Compound, System, Theory, Remark, Computed mean energy of the majority-spin Ga s level in the gap (above the valence band edge) [eV], Computed bottom of the majority-spin Ga s level in the gap (above the valence band edge) [eV], Computed top of the majority-spin Ga s level in the gap (above the valence band edge) [eV], Filling of the majority-spin Ga s level in the gap [%], Share on Ga of the majority-spin Ga s level in the gap [%]
F-43m ZnTe containing 5.6×10²⁰ cm⁻³ of Ga_Zn defects (3.12% of Zn sites), "non-SOC calculation, ordered array of charge-neutral dopants, undoped r2SCAN+rVV10 cell parameters", LAK on r2SCAN geometries, not checked against measurements, 1.61, 1.31, 1.69, 100, 30